First-principles data

1. Sr2Au7In (No. 115): r2SCAN states at Fermi level with spin-orbit coupling 0.40 per eV per atom
2. Ba5PbS6 (No. 12): r2SCAN + spin-orbit coupling r2SCAN gap with the coupling 2.59 eV